Simulation summary

When orthorhombic Sc$_2$InBN$_4$ in Cmmm, No. 65 is calculated with GGA-PBE (remark: without LO-TO splitting), the maximum zone-center phonon frequency (no LO-TO splitting) is 682 1/cm.